First-principles data

- the MnP-type NiSi(010) / 3.5 N atoms per nm² / MnP-type NiSi(010) junction, listed from the bottom up, close-packed rows parallel: r2SCAN (remark: an idealized interface) net charge per unit area of the N from Bader analysis -7.8 e/nm²
- the bcc Mo(110) / 3.6 N atoms per nm² / bcc Mo(110) junction, listed from the bottom up, close-packed rows parallel: r2SCAN (remark: an idealized interface) net charge per unit area of the N from Bader analysis -5.5 e/nm²
- the fcc Rh(111) / 7.1 N atoms per nm² / fcc Rh(111) junction, listed from the bottom up, close-packed rows parallel, the two leads twinned: r2SCAN (remark: an idealized interface) net charge per unit area of the N from Bader analysis -5.6 e/nm²